Simulation summary

the study of a defect (r2SCAN, against HSE06's band edges) run on Ba3WN4 (barium tungsten nitride) in Pbca, substitutional C on the N site (CN) finished: formation energy of the defect with the Fermi level at mid-gap, under growth conditions that favour it = 1.74 eV
the study of a defect (r2SCAN+rVV10, against HSE06's band edges) run on ordered WSe1.5S0.5 in Pnma, interstitial H atom (H_i) finished: formation energy of the defect with the Fermi level at mid-gap, under growth conditions that favour it = 1.77 eV
the study of a defect (r2SCAN+rVV10, against HSE06's band edges) run on AgZn2AlTe4 (silver zinc aluminum telluride) in I-42m, interstitial H atom (H_i) finished: formation energy of the defect with the Fermi level at mid-gap, under growth conditions that favour it = 1.85 eV, formation energy of H_i⁺ at the VBM = 1.10 eV
the study of a defect (r2SCAN+rVV10, against HSE06's band edges) run on B3Se2S in P-3m1, interstitial H atom (H_i) finished: formation energy of the defect with the Fermi level at mid-gap, under growth conditions that favour it = 2.41 eV
the study of a defect (r2SCAN+rVV10, against HSE06's band edges, with one trapped carrier's self-interaction removed) run on olivine-type Mg2SiS4 in Pnma, Li on Mg's site finished: formation energy of the defect with the Fermi level at mid-gap, under growth conditions that favour it = -0.26 eV
the study of a defect (r2SCAN+rVV10, against HSE06's band edges) run on CuHg2Be2GaTe6 in C2, interstitial H atom (H_i) finished: formation energy of the defect with the Fermi level at mid-gap, under growth conditions that favour it = 1.95 eV
the study of a defect (r2SCAN+rVV10, against HSE06's band edges) run on PtSnSbS4Cl3 in P-1, substitutional Ca on the Sb site (CaSb) finished: formation energy of the defect with the Fermi level at mid-gap, under growth conditions that favour it = 0.68 eV
the study of a defect (r2SCAN+rVV10, against HSE06's band edges, with one trapped carrier's self-interaction removed) run on MgZnGeSeBrCl3 in Pm, substitutional S on the Cl site (SCl) finished: formation energy of the defect with the Fermi level at mid-gap, under growth conditions that favour it = 0.29 eV
the study of a defect (r2SCAN+rVV10, against HSE06's band edges) run on Cd2SiS4 in I-42m, substitutional P on the S site (PS) finished: formation energy of the defect with the Fermi level at mid-gap, under growth conditions that favour it = 1.29 eV
the study of a defect (r2SCAN, against HSE06's band edges) run on BeSi3As2 in I-4m2, interstitial H finished: formation energy of the defect with the Fermi level at mid-gap, under growth conditions that favour it = 1.88 eV
the study of a defect (r2SCAN, against HSE06's band edges) run on K2ZnTe2 (potassium zinc telluride) in Ibam, substitutional Cu on the Zn site (CuZn) finished: formation energy of the defect with the Fermi level at mid-gap, under growth conditions that favour it = -0.01 eV
the study of a defect (r2SCAN, against HSE06's band edges, with one trapped carrier's self-interaction removed) run on MgBe3Te4 (magnesium beryllium telluride) in Pmn21, substitutional Sb on the Te site (SbTe) finished: formation energy of the defect with the Fermi level at mid-gap, under growth conditions that favour it = 0.38 eV
the study of a defect (r2SCAN+rVV10, against HSE06's band edges) run on Sr2C3 in C2/m, N on C's site finished: formation energy of the defect with the Fermi level at mid-gap, under growth conditions that favour it = 0.21 eV
the study of a defect (r2SCAN+rVV10, against HSE06's band edges) run on Bi2Sn2S5 in Pnma, interstitial H finished: formation energy of the defect with the Fermi level at mid-gap, under growth conditions that favour it = 0.86 eV
the study of a defect (r2SCAN, against HSE06's band edges) run on RbTl2I3 in P-3m1, Te on I's site finished: formation energy of the defect with the Fermi level at mid-gap, under growth conditions that favour it = 0.45 eV
the study of a defect (r2SCAN+rVV10, against HSE06's band edges) run on 2H-WSeS in P63mc, interstitial H finished: formation energy of the defect with the Fermi level at mid-gap, under growth conditions that favour it = 1.97 eV
the study of a defect (r2SCAN, against HSE06's band edges) run on high-temperature hexagonal barium aluminum oxide, substitutional N on the O site (NO) finished: formation energy of the defect with the Fermi level at mid-gap, under growth conditions that favour it = 2.14 eV
the study of a defect (r2SCAN, against HSE06's band edges) run on ZnGaAlGeN4 in P21, substitutional Cu on the Al site (CuAl) finished: formation energy of the defect with the Fermi level at mid-gap, under growth conditions that favour it = 3.45 eV
the study of a defect (r2SCAN, against HSE06's band edges) run on Na3SbO in P1, interstitial H atom (H_i) finished: formation energy of the defect with the Fermi level at mid-gap, under growth conditions that favour it = 0.98 eV
the study of a defect (r2SCAN, against HSE06's band edges) run on KB5C in P4/nmm, interstitial H atom (H_i) finished: formation energy of the defect with the Fermi level at mid-gap, under growth conditions that favour it = 2.30 eV
the study of a defect (r2SCAN, against HSE06's band edges, with one trapped carrier's self-interaction removed) run on beta-HfB2O5, interstitial Na atom (Na_i) finished: formation energy of the defect with the Fermi level at mid-gap, under growth conditions that favour it = 0.39 eV, interstitial formation energy at mid-gap (elemental reference) = -1.21 eV
the study of a defect (r2SCAN+rVV10, against HSE06's band edges) run on germanium(II) sulfide in Pm, interstitial H atom (H_i) finished: formation energy of the defect with the Fermi level at mid-gap, under growth conditions that favour it = 1.32 eV
the study of a defect (r2SCAN, against HSE06's band edges) run on Cu2S in P43212, interstitial H finished: formation energy of the defect with the Fermi level at mid-gap, under growth conditions that favour it = 1.74 eV
the study of a defect (r2SCAN, against HSE06's band edges) run on β-Li3TaO4 in C2/c, interstitial H finished: formation energy of the defect with the Fermi level at mid-gap, under growth conditions that favour it = 1.00 eV
the study of a defect (r2SCAN, against HSE06's band edges, with one trapped carrier's self-interaction removed) run on tantalum oxide phosphate in Pnma, O vacancy (VO) finished: formation energy of the defect with the Fermi level at mid-gap, under growth conditions that favour it = 0.05 eV
the study of a defect (r2SCAN, against HSE06's band edges) run on Al5Rh3O12 (aluminum rhodium oxide) in R3, interstitial Li atom (Li_i) finished: formation energy of the defect with the Fermi level at mid-gap, under growth conditions that favour it = 2.14 eV, interstitial formation energy at mid-gap (elemental reference) = -1.01 eV
the study of a defect (r2SCAN, against HSE06's band edges) run on YSc2SbO7 in Cmcm, interstitial Cl atom (Cl_i) finished: formation energy of the defect with the Fermi level at mid-gap, under growth conditions that favour it = 5.94 eV, mid-gap formation enthalpy ΔH_f of the Cl interstitial (Δμ_Cl = 0 relative to the element) = 4.74 eV
the study of a defect (r2SCAN+rVV10, against HSE06's band edges) run on ZnIn2GeN4 in I-4, substitutional O on the N site (ON) finished: formation energy of the defect with the Fermi level at mid-gap, under growth conditions that favour it = -0.49 eV
the study of a defect (r2SCAN, against HSE06's band edges) run on ZnSiN2 in I-42d, interstitial Zn finished: formation energy of the defect with the Fermi level at mid-gap, under growth conditions that favour it = 4.65 eV, interstitial formation energy at mid-gap (elemental reference) = 4.65 eV
the study of a defect (r2SCAN+rVV10, against HSE06's band edges, with one trapped carrier's self-interaction removed) run on ZnSeO3 in Pnma, Li on Zn's site finished: formation energy of the defect with the Fermi level at mid-gap, under growth conditions that favour it = -0.57 eV
the study of a defect (r2SCAN, against HSE06's band edges) run on BeSiB2N4 in I-4, interstitial F atom (F_i) finished: formation energy of the defect with the Fermi level at mid-gap, under growth conditions that favour it = 8.56 eV, mid-gap formation enthalpy ΔH_f of the F interstitial (Δμ_F = 0 relative to the element) = 4.27 eV
the study of a defect (r2SCAN+rVV10, against HSE06's band edges, with one trapped carrier's self-interaction removed) run on InTeI in P21/c, substitutional Mg on the In site (MgIn) finished: formation energy of the defect with the Fermi level at mid-gap, under growth conditions that favour it = 0.94 eV, defect PL peak position = 0.79 eV, defect capture barrier E_b (classical) = 0.20 eV